Calculated properties

Crystal	Symmetry	System	Theory	Remark	Result
clean m-HfO₂(001)	-	O atom (bonded to C, and to Hf of the surface) of intact adsorbed CoCp(CO)2, adsorbed at an areal density of 0.95/nm²	r2SCAN+rVV10	the surface is metastable, as it has a lower form; a bond of the surface opens	bond length d(O-C) 1.28 Å; interatomic distance of the O-Hf bond (adsorbate to substrate) 2.06 Å; Δz above the uppermost heavy atom of the adsorbate-free surface 0.4 Å
Al₃InP₄	P4̄3m, #215	Cuᵢ defect, ordered alloy, chemical potentials referenced to the elemental phases	r2SCAN with HSE06 band edges	a lower state may be missing; not checked against measurements	defect formation enthalpy with the Fermi energy at midgap 1.01 eV; favoured charge state with the Fermi energy at the middle of the band gap 1 e
Ta₂C	P3̄m1, #164	Rh(C) defect, rich limits from the elemental reference phases or the onset of spontaneous vacancy formation, neglecting secondary compound phases	r2SCAN meta-GGA	not checked against measurements	solution energy of Rh under Ta-rich conditions, relative to bulk Rh 4.28 eV; solution energy of Rh under C-rich conditions, relative to bulk Rh 6.47 eV
AlN(0001), with OH on three in four of the top Al atoms and H2O on the rest, after adsorbing 6.0 HCl per nm²	-	1.00 nm² cell	r2SCAN+rVV10	a rebuilt layer, which a real surface needn't reach; the polar slab has an unscreened field; the starting surface has a lower form	average Bader charge on added H atoms coordinated to 1 N 0.38 e; r(H-N), average bond length for added H atoms bonded to 1 N 1.020 Å
lone Ge atom adsorbed on H-covered Si(100)-2×1 (two H per dimer, one on each Si atom)	-	-	rev-vdW-DF2	the same calculation in r2SCAN+rVV10 missed its lab check on barriers	lowest-barrier direction's hop activation energy 1.097 eV; hopping barrier in the direction with the second-lowest diffusion barrier 1.235 eV
a single Co adatom at a B step (with a triangular microfacet) of Os(0001)	-	-	transition-state theory on r2SCAN+rVV10	this method missed its lab check on barriers	hopping rate per path along the step edge, at its foot, at 25 °C 1200 s⁻¹; hopping rate per path along the step edge, at its foot, at 100 °C 88000 s⁻¹; hopping rate per path along the step edge, at its foot, at 250 °C 1.2e+07 s⁻¹; hopping rate per path along the step edge, at its foot, at 400 °C 1.8e+08 s⁻¹
[Hg(NO₃)₂(H₂O)₄] in water	-	distorted octahedral, singlet, ligand bound by 2 O; ligand, in any protonation state: nitrate	B3LYP-D4/C-PCM with no outer waters	-	d(O–H) of the most positively charged hydrogen 0.972 Å; zero-point energy (ZPE) 339.0 kJ mol⁻¹; mercury coordination number (CN) 6
wurtzite-type AlN with zinc substituted on 16.7% and hafnium on 16.7% of the cation sites	-	ε = +1% (biaxial), (0001) film, Al₃₂Zn₈Hf₈N₄₈ SQS supercell, collective wurtzite-to-wurtzite inversion via the layered-hexagonal geometry	HSE06 on r2SCAN+rVV10 geometries	-	calculated VBM–CBM gap (at the transition state) 2.05 eV
bare MgO(100)	-	band of the rock of CH3 bonded to N (the 2nd highest in wavenumber of 3 such; one mode per cell) at the reacting site after the step SiMe3(NMe2) → SiMe3* + NMe2*, 1.4 nm² cell	r2SCAN+rVV10	such values missed their lab check in r2SCAN+rVV10; the product may have lower forms	harmonic vibrational frequency 1134 cm⁻¹; harmonic frequency with H replaced by D 919 cm⁻¹
α-cristobalite SiO₂(101) with a single-silanol density of 4.9 nm⁻²	-	reaction O-H* + GeCl4 + NH3 → O-GeCl3* + NH3·HCl (first ligand exchange), cell area 1.63 nm²	r2SCAN+rVV10	this method missed its lab check on barriers	energy barrier relative to the adsorbed reactants 0.22 eV; transition-state energy relative to the separated reactants -1.03 eV; transition-state energy relative to the adsorbed products 0.73 eV
NbSi2	P6222	Ir migration by the vacancy mechanism, on Nb's site, paired with a vacancy of Nb	PBEsol on r2SCAN geometries	not checked against measurements; an upper bound; activation energies built on it missed their lab check	migration barrier E_m (∥ [010]) 5.06 eV; upper-bound activation energy for migration in three dimensions 5.20 eV; highest transition-state energy among the impurity hops, referenced to the ground-state impurity–vacancy complex 4.54 eV
wurtzite-phase AlN (0001) layer between two grounded Ru (0001) contacts	-	8 cation planes thick, hcp Ru strained to fit the film, abrupt single-domain model, with 1/3 N removed for each outermost cation at its top interface, polarized toward the top interface, at the interface that the polarization points away from	r2SCAN+rVV10	not checked against measurements	interfacial N–Ru contact density (N in the film, Ru in the electrode) 12.0 per nm²; shortest contact distance between film N and electrode Ru atoms 2.21 Å; mean contact distance d(N_film–Ru_electrode) 2.22 Å; interfacial Al–Ru contact density (Al in the film, Ru in the electrode) 16.0 per nm²; shortest contact distance between film Al and electrode Ru atoms 2.80 Å; mean contact distance d(Al_film–Ru_electrode) 2.91 Å
clean Ir(111)	-	band of the bend of CH bonded to two C and Ru (mixed with the C-C stretch of CH bonded to two C and Ru; the highest in wavenumber of 6 such; 2 modes per cell) at the reacting site after the step RuCp2 → Ru(C5H5)* + C5H5*, 1.0 nm² surface cell	rev-vdW-DF2	not checked against measurements; the product may have lower forms	IR band intensity per simulation cell (electric field along the surface normal) 0.0 km/mol
H_i near the interfaces of the HfO₂/SiO₂/Si(110) stack	-	0.1 Å into the Si from interface 1, the upper (110) face of Si against SiO2, bonded to 1 O at charge +1, bonded to 1 Si at charge -1	r2SCAN meta-GGA	one site in one model; a metastable level in HSE06; its rebonding leaves an atom further out short of a bond; the same calculation in HSE06 missed its lab check	0/-1 trap level above the silicon valence band edge 0.68 eV
monoclinic ZrO₂	-	Cl(O)–V(O) pair, charge state +2, total spin 1/2, O sites with CN = 3 (avg. O–Zr 2.09 Å) and CN = 3 (avg. 2.09 Å), point group ≈ C1	HSE06 hybrid DFT	-	total chlorine spin population 0.08 electrons; total oxygen spin population 0.27 electrons; total zirconium spin population 0.65 electrons
amorphous Ga-Zn-O with Ga:Zn = 5:1	-	Ga atom (bonded to 4 O; to 5 O without the defect; 2.53 Å from the defect) at an O vacancy holding two H (charge +2; as one H on metal and a hydroxyl; the missing O was bonded to 3 Ga; nearest metals Ga at 1.6 Å, Ga at 2.6 Å, Ga at 3.0 Å, Ga at 3.3 Å and Ga at 3.3 Å)	LAK on r2SCAN geometries	such values missed their lab check; a learned potential made the glass	nuclear quadrupole coupling constant C_Q of ⁷¹Ga 16.5 MHz
adsorbate-free hexagonal La₂O₃(0001)	-	O atom (bonded to Ru) of intact adsorbed RuO4, adsorbed at an areal density of 0.83/nm²	r2SCAN on r2SCAN+rVV10 geometries	-	ground-state partial charge on O from Bader analysis -0.53 e
(0001)-oriented β-Si₃N₄ with 6.0 NH₂ and 6.0 NH surface species per nm²	-	band of the symmetric C-H stretch of CH2 bonded to two C (one mode per cell) at the reacting site after the step N-H* + Ru(EtCp)(dmpd) → N-Ru(EtCp)* + Hdmpd (dmpd = 2,4-dimethylpentadienyl), 1.5 nm² surface cell	DFT (PBEsol)	not checked against measurements; the product may have lower forms	IR band intensity per simulation cell (electric field along the surface normal) 14 km/mol
bond-cleaving attack of HF, accompanied by H₃PO₄, on the Si–N bond of the Si3N4 cluster model Si(NH₂)(OH)₂-N(SiH₃)₂ in water	-	associative route in 1 M pre-associated etchant with 3 extra explicit solvent waters	ωB97M-V/SMD//B3LYP-D4	this method missed its lab check	electronic energy change on forming the reactant complex from the isolated reactants -84.7 kJ mol⁻¹; ΔE_elec of TS1 (Si–F formation, H transfer) vs. separated reactants -69.1 kJ mol⁻¹; electronic energy of INT1 (adduct) relative to the isolated reactants -113.5 kJ mol⁻¹; electronic energy of the hydrogen-transfer transition state (TS2) referenced to the infinitely separated reactants -92.7 kJ mol⁻¹; ΔE_el(separated reactants → adduct IM2) -114.4 kJ mol⁻¹; ΔE_el of the Si–N bond-breaking transition state TS3 vs. separated reactants -94.0 kJ mol⁻¹
luzonite AlGa₃As₄	P4̄3m, #215	Pt(Ga) defect, alloy with an ordered atomic arrangement	DD-RSH-CAM	-	d_min(Pt–As), q = +1 2.40 Å; Pt off-site displacement, q = +1 0.24 Å; d_min(Pt–As), q = 0 2.40 Å; Pt off-site displacement, q = 0 0.22 Å; d_min(Pt–As), q = -1 2.42 Å; Pt off-site displacement, q = -1 0.20 Å
gas-phase protolysis NbH3Cp2 + HCOOH → NbH2(HCOO)Cp2 + H2	-	-	ωB97M-V//ωB97X-D3(BJ)	this method missed its lab check on transition metals' reaction enthalpies	molar reaction enthalpy Δ_rH at T = 298 K -43.7 kJ mol⁻¹; ΔG_rxn (100 °C, 1 bar) -24.1 kJ mol⁻¹; ΔG_rxn (200 °C, 1 bar) -19.1 kJ mol⁻¹; ΔG_rxn (300 °C, 1 bar) -14.5 kJ mol⁻¹; ΔG_rxn (400 °C, 1 bar) -10.1 kJ mol⁻¹
isolated Ta adatom on strained W(110) (in-plane ε_xx = ε_yy = −1.5%)	-	-	r2SCAN+rVV10	this method missed its lab check on metal adatoms	adsorption energy relative to the free atom (negative = bound) -7.385 eV
RhO₂(a) → RhO(a) + O(a) on the Rh(100) facet	-	-	r2SCAN+rVV10//rev-vdW-DF2	this method puts whole depositions too far uphill	energy of reaction with all species adsorbed separately 0.13 eV
unsupported 6-cation-layer Hf₀.₅Zr₀.₅O₂ (101) slab cleaved from the tetragonal P42/nmc phase	-	indexed on a 3.6 × 3.6 × 5.2 Å cell, Hf and Zr in alternate planes, bare, doped with 1 Ce for Hf per 45 Å² cell, dopants in the outermost cation layer	PBEsol on r2SCAN+rVV10 geometries	not checked against measurements	E_sol per Ce (fluorite CeO₂ → monoclinic HfO₂) -0.794 eV per Ce; doping-induced change in the vacuum level difference (dopant-side surface minus opposite surface) -0.35 eV
arsenic vacancy near the HfO₂/GaAs(110) interface	-	0.9 Å deep in GaAs, measured from interface 1 (upper (110) face of GaAs against HfO₂), 3 Ga + 1 Hf neighbours	r2SCAN meta-GGA	one site in one model; shallow levels aren't counted; includes a wider rearrangement of the stack; the defect moves or rebonds away from this site	equilibrium charge state with E_F = E_VBM of GaAs 1 e; stable charge state at the CBM of GaAs -3 e
insertion reaction CrO₂Cl₂ + SiCl₂ → CrO₂(SiCl₃)Cl in the gas phase	-	-	PW6B95-D3(BJ)//ωB97X-D3(BJ)	the same calculation in ωB97M-V missed its lab check on transition metals' reaction enthalpies; a species has a lower, rearranged form	molar reaction enthalpy Δ_rH at T = 298 K -183.4 kJ mol⁻¹
wurtzite GaN	P63mc	interstitial Ir, charge +2, spin 1/2, about Cs symmetry, nucleus: N with 1 Ir at 1.74 Å and 2 Ga at 1.90 to 2.12 Å, 1.74 Å from the atom with the most spin	DD-PBE0 on HSE06 geometries	this charge is never the stable one	a_iso(¹⁴N) 9.84 MHz; ¹⁴N anisotropic hyperfine constant b (A∥ = a + 2b) 16.4 MHz; spin-up minus spin-down electron count in the atom's Voronoi cell 0.307 electrons
gaseous InF2(OH)	-	name: difluoro(hydroxo)indium	G0W0@ωB97X-D3(BJ)//ωB97X-D3(BJ)	not checked against measurements	ionization energy of occupied level 2, counted from the highest, degenerate levels grouped 12.8 eV; ionization energy of occupied level 3, counted from the highest, degenerate levels grouped 14.1 eV; ionization energy of occupied level 4, counted from the highest, degenerate levels grouped 14.4 eV; ionization energy of occupied level 5, counted from the highest, degenerate levels grouped 14.7 eV; ionization energy of occupied level 6, counted from the highest, degenerate levels grouped 15.8 eV; ionization energy of occupied level 7, counted from the highest, degenerate levels grouped 17.2 eV
AlRh	Pm3̄m, #221	In(Rh) defect	PBEsol on r2SCAN geometries	not checked against measurements; may not be converged with the cell's size	In impurity formation energy, referenced to bulk In and bulk Rh 4.31 eV
gaseous MoF5(NH2)	-	name: amidopentafluoromolybdenum	G0W0@ωB97X-D3(BJ)//ωB97X-D3(BJ)	not checked against measurements	ionization energy of occupied level 1, counted from the highest, degenerate levels grouped 12.0 eV; ionization energy of occupied level 2, counted from the highest, degenerate levels grouped 14.3 eV; ionization energy of occupied level 3, counted from the highest, degenerate levels grouped 14.3 eV; ionization energy of occupied level 4, counted from the highest, degenerate levels grouped 14.6 eV; ionization energy of occupied level 5, counted from the highest, degenerate levels grouped 15.2 eV; ionization energy of occupied level 6, counted from the highest, degenerate levels grouped 15.9 eV
F-terminated 4H-SiC(0001̄) (one F per surface C atom)	-	etch step (*Si)3CF + HF(g) → (*Si)2CHF + *SiF (HF breaking the C-Si back bond), cell area 0.98 nm²	RPBE//r2SCAN+rVV10	not checked against measurements; on the hexagonally stacked one of this polytype's two terraces; other bonds change too	product energy relative to the separated reactants 2.84 eV
zinc-blende GaAs	F-43m	Zn on Ga's site next to a vacancy of Ga, net spin 2 μB at charge 0 and 1 μB at charge -1	DD-r2SCAN + one-dimensional multiphonon theory with HSE06 coupling	the same atoms are lower as another defect; it has rearranged away from the named sites; one vibration describes it poorly; from an extrapolated curve; near or past the s-wave limit, so it only shows fast capture; such values missed their lab check badly, and real capture can be far faster	direct nonradiative multiphonon hole capture cross section at T = 300 K, initial charge state -1 6.6e-13 cm²